Calculated properties

Within r2SCAN, EuSnTeO6 in P312 is found to have a ρλ along the worst axis of 138 ×10⁻¹⁶ Ω m².
Within r2SCAN, Ni$_{13}$Ga$_{2}$ in P$\bar{1}$ is found to have a ρλ along the worst axis of 11.0 ×10⁻¹⁶ Ω m² and a transport spin polarization P$_{t}$ of 75 %.
Sr$_{2}$Y$_{2}$Bi$_{2}$P in I4/mmm was studied in r2SCAN+rVV10, where its ρλ along the worst axis equals 142 ×10⁻¹⁶ Ω m².
Hf5TaRh4 in P4/mmm was studied in r2SCAN, where its ρλ along the worst axis equals 45.8 ×10⁻¹⁶ Ω m².